formula	space group	system	method	remark	formation enthalpy [eV]
Ba4Ca5	I4/mmm	neutral Ca interstitial, 27-atom cell, Ca-rich	vdW-DF3-opt1	doubtful: it includes the strain energy of another functional's geometry	0.86
AuInSn	F-43m, cubic	neutral interstitial helium (He(i)), 24-atom host supercell, chemical potentials taken from the elemental phases	HSE	doubtful: it includes the strain energy of another functional's geometry	0.54
Co3PdNi3	R3, rhombohedral	neutral palladium antisite on the cobalt site (PdCo), 28-atom host supercell, chemical potentials taken from the elemental phases	SOGGA	doubtful: it includes the strain energy of another functional's geometry	-0.05
HfTi3C2N2	P4/mmm, tetragonal	neutral hafnium antisite on the titanium site (HfTi) (next to 4 C and 2 N), 32-atom host supercell, chemical potentials taken from the elemental phases	PET-OMat-S (machine-learned potential)	-	-0.09